First-principles data

rVV10 predicts that SrH2SeS (P3m1) has a maximum zone-centre vibrational frequency of the computational cell of 2558 cm⁻¹ and an excess enthalpy over a mechanical mixture of P3̄m1 SrH₂S₂ and P3̄m1 SrH₂Se₂ of 1.241 meV per atom.

DFT (PBEsol) gives the silver copper gallium oxide AgCuGa₂O₄ (P6̄m2) (ε_biax = -2.4% in the (0001) plane) a lowest ω_opt(Γ) (< 0 if imaginary) of 44.88 cm⁻¹.

DFT (r2SCAN) predicts that the tin lead sulfide Sn₃PbS₈ (R3̄) has a formation enthalpy of -0.26 eV/atom.

SevenNet-0 (machine-learned potential) gives BaSrCdTeO₆ (Cm) an atomic volume of 14.8 Å^3/atom.

DFT (r2SCAN) gives the molybdenum gallium germanide Mo₄GaGe (P4/mmm) an electronic density of states near the Fermi level (within about 0.2 eV) of 0.672 states/eV per atom, a directionally averaged bare plasma frequency of 5.058 eV, a ħω_p,ab of 4.970 eV, a c-axis unscreened plasma energy of 5.230 eV, a bulk resistivity × MFP, directional mean of 10.03 10⁻¹⁶ Ω m² and an in-plane ρ0 × λ (⊥ c) of 9.887 10⁻¹⁶ Ω m².

r2SCAN+SOC predicts that intermetallic CrCoPd₂ (P4/mmm) has a magnetization M of 1.41 μB per atom.

MS0 gives the magnesium lead iodide MgPb₂I₆ (C2/m) a calculated bandgap energy of 2.75 eV.

DFT (r2SCAN) predicts that the magnesium scandium aluminum oxide MgScAlO₄ (Imma) has an atomic volume of 10.7 Å^3/atom.

hybrid DFT (HSE06) predicts that AlB₂P₂As (Imm2) has an a-axis length of 3.414 angstrom, a lattice constant b of 3.437 angstrom, a c-axis lattice parameter of 15.22 angstrom, a density of 3.449 g/cm3, a nearest-neighbor distance averaged over all atoms of 2.079 angstrom and a minimum first-shell coordination distance d_min of P of 2.021 angstrom.

DFT (LDA) gives intermetallic CaYIrRh₃ (R3m) (applied [0001]–[11̄00] shear of +3.6%) an electronic density of states near the Fermi level (within about 0.2 eV) of 0.851 states/eV per atom.

rVV10 predicts that TiWS₂Te₂ (P6̄m2) (-1% [112̄0] uniaxial strain) has an atomic volume of 22.8 Å^3/atom.

DFT (r2SCAN) gives the strontium copper oxide SrCu₂O₂ (I4₁/amd) (uniaxially strained by +2% along [001], zero transverse strain) (remark: without LO-TO splitting) a highest-frequency Γ mode without LO–TO splitting of 585 cm⁻¹.

DFT (PBEsol) gives CdInSbSe (R3m) (remark: without LO-TO splitting) a highest-frequency Γ mode without LO–TO splitting of 186 cm⁻¹.

DFT (PBEsol) predicts that the tin silicide SnSi₃ (R3̄m) (ε_biax = -3% in the (0001) plane) has a calculated bandgap energy of 0.00 eV.

DFT (r2SCAN) predicts that the sodium indium sulfide NaInS₂ (P3̄m1) has a harmonic mean of the directional hole effective masses of 0.712 mₑ.

In the lab, unstrained SrTiO3 (perovskite) shows a band gap of 3.2 eV (approximate value). hybrid DFT (HSE06) gives SrTiO3 (P21/m) (+3% uniaxial strain along [001], other dimensions held) a calculated bandgap energy of 5.70 eV.

DFT (PBEsol) predicts that AgAuCuPSe4 (I-4) has a calculated bandgap energy of 0.00 eV.

BEEF-vdW gives intermetallic FeCu₂Pt (P4/mmm) an atomic volume of 13.4 Å^3/atom.

SCAN predicts that La₄S₂TeSeH₄ (C2/m) (remark: doubtful: it includes the strain energy of another functional's geometry) has a formation enthalpy of -1.71 eV/atom.

DFT (r2SCAN) predicts that Ba₂STe (P4/mmm) has an atomic volume of 38.9 Å^3/atom.

DFT (PBEsol) gives Al2Ga4As3Sb3 (P3m1) an elastic modulus C44 of 30.61 GPa, a Poisson's ratio (Voigt–Reuss–Hill average) of 0.261, a calculated Vickers hardness (empirical relation) of 5.129 GPa, a polycrystalline longitudinal sound velocity of 4.591 km s⁻¹, a shear sound speed (polycrystalline) of 2.611 km s⁻¹ and a Debye temperature derived from elastic moduli of 293.1 K.

optPBE-vdW gives intermetallic Rh₃CuAl₄ (P4/mmm) an electronic density of states near the Fermi level (within about 0.2 eV) of 0.239 states/eV per atom.

r2SCAN-L predicts that Zr₄Fe₂Pd₂Bi₃Sb (C2) (remark: doubtful: it includes the strain energy of another functional's geometry) has a formation enthalpy of -0.46 eV/atom.

SCAN gives intermetallic ZrAuIn (F4̄3m) a calculated direct gap Eg,dir of 0.981 eV.

hybrid DFT (HSE06) predicts that HgAl₂Se₂Te₂ (C2) (remark: without LO-TO splitting) has a highest-frequency Γ mode without LO–TO splitting of 364 cm⁻¹.

PET-OMat-S (machine-learned potential) predicts that Ir3RhCu (Cm) has a shear modulus (VRH average) of 130.6 GPa, a Hill-averaged Young's modulus of 336.9 GPa, a maximum zone-centre vibrational frequency of the computational cell of 212.1 cm⁻¹, a Poisson's ratio (Voigt–Reuss–Hill average) of 0.290, a polycrystalline longitudinal sound velocity of 4.992 km s⁻¹ and a shear sound speed (polycrystalline) of 2.716 km s⁻¹.

PBEsol+D3(BJ) gives InAl₃P₂As₂ (R3m) (under biaxial strain of +2% in the (0001) plane, other dimensions fixed) a calculated direct gap Eg,dir of 1.526 eV.

TASK gives intermetallic SrNiAuCd (R3m) (ε_biax = +4.5% in the (112̄0) plane) an electronic density of states near the Fermi level (within about 0.2 eV) of 0.380 states/eV per atom and a mean Fermi speed of 5.963 10⁵ m/s.

DFT (PBEsol) predicts that the tungsten silicide WSi (P2₁3) has a formation enthalpy of -0.27 eV/atom.

optB88-vdW predicts that In2AlBAs4 (Amm2) (at 3 GPa) has a calculated bandgap energy of 0.00 eV.

PET-OMat-S (machine-learned potential) gives intermetallic MoFeCoPb (F4̄3m) an atomic volume of 15.0 Å^3/atom.

DFT (r2SCAN) predicts that the tantalum niobium vanadium carbide Ta₃NbV₂C₆ (P4mm) has an a-axis length of 3.105 angstrom, a c-axis lattice parameter of 13.10 angstrom, a density of 10.64 g/cm3 and a nearest-neighbor distance averaged over all atoms of 2.114 angstrom.